Computed values

[DFT-PBEsol] Pb3S2Se (Immm, orthorhombic), (0 1 0) slab, 12.0 Å thick film: calculated band gap = 1.01 eV
[DFT-r2SCAN] KLi2AsBr6 (R-3), (11-20) surface, 13.4 Å film: calculated smallest direct gap = 2.982 eV
[DFT (LDA)] BMg2 (C2/m, monoclinic), (1 0 0) slab, 10.8 Å thick film (remark: doubtful: it includes the strain energy of another functional's geometry): surface energy = 1.35 J/m²
[DFT-HSE06] AsHf2P (R3m, rhombohedral), neutral vacancy on the hafnium sublattice (V_Hf) (site 2 of 2), 52-atom simulation cell: density of states within about 0.4 eV of the Fermi level = 0.200 states/eV per atom